Simulation summary

compound & symmetry & case & method & mean outward shift of the defect site's first shell of neighbours [Å] & largest shift of a host atom [Å] \\
\hline
ZrNbCGe & P-3m1, No. 164 & neutral Ge antisite on the Nb site, 32-atom cell & r²SCAN & -0.048 & 0.210 \\
In5SnSb3Te & P1 & neutral Sb-on-In antisite (site 4 of 5), 30-atom cell & GGA-PBEsol & 0.113 & 0.514 \\